First-principles data

silicon, substitutional gold atom neighboring iron at an interstitial site, charge 0, spin 3/2, about Cs symmetry, nucleus: Au with 4 Si at 2.33 to 2.47 Å and 1 Fe at 2.56 Å, part of the defect, 2.56 Å from the atom with the most spin by HSE06 (remark: transition-metal guests' couplings missed their lab check) → isotropic ¹⁹⁷Au hyperfine coupling a 5.63 MHz, axial ¹⁹⁷Au hyperfine coupling b (A∥ = a + 2b) 2.05 MHz